pristine GaN (10-10) facet, surface Ga atom (bonded to 3 N, and to Br of the adsorbate; 0.1 Å above the adsorbate-free surface's top heavy atom) beside reacted HBr (split into Br (on Ga) and H (on N)), surface concentration Γ = 1.01 nm⁻² | r²SCAN ΔSCF on r²SCAN+rVV10 geometries (remark: its lab check passed, but had no case like this; other products may be lower) | gallium 2p3/2 core-electron binding energy shift (ΔCEBE) from the same level in the substrate 0.59 eV | initial-state contribution to the Ga 2p3/2 core-level shift relative to the substrate peak 0.38 eV | final-state relaxation term in BE(Ga 2p3/2) − BE(substrate Ga 2p3/2) 0.21 eV
amorphous InGaZnO4 with 6.9 OH per nm², surface Ga atom (bonded to 4 O, and to O of the adsorbate; 2.4 Å below the adsorbate-free surface's top heavy atom) beside intact adsorbed HCOOH, coverage 0.86 per nm² | PBEsol ΔSCF on r²SCAN+rVV10 geometries (remark: its lab check passed, but had no case like this; one small patch, and a learned potential made the glass; the surface is metastable, as it has a lower form) | gallium 2p3/2 core-electron binding energy shift (ΔCEBE) from the same level in the substrate 0.63 eV
α-cristobalite SiO2 (101) with silanol number αOH = 4.9 nm⁻² (single silanols), Ga atom (bonded to O of the surface) of reacted GaMe (split into GaHO (with OH from the slab, with no bond to the surface) and CH3 (on Si)), surface concentration Γ = 0.61 nm⁻² | HSE06 ΔSCF on r²SCAN+rVV10 geometries (remark: not checked against measurements; other products may be lower) | core-level Ga 2p3/2 binding-energy shift (relative to Ga bonded to C in gaseous GaMe) -0.26 eV
hydroxylated β-Ga2O3(010), with 5.8 terminal OH and 5.8 bridging OH per nm², surface Ga atom (bonded to 5 O, and to N of the adsorbate; 1.7 Å below the adsorbate-free surface's top heavy atom) beside the adsorbed product of the step O-H* + Hf(NMe2)4 → O-Hf(NMe2)3* + HNMe2, coverage 0.73 per nm² | HSE06 ΔSCF on r²SCAN+rVV10 geometries (remark: its lab check passed, but had no case like this; the product may have lower forms) | gallium 2p3/2 core-electron binding energy shift (ΔCEBE) from the same level in the substrate -0.41 eV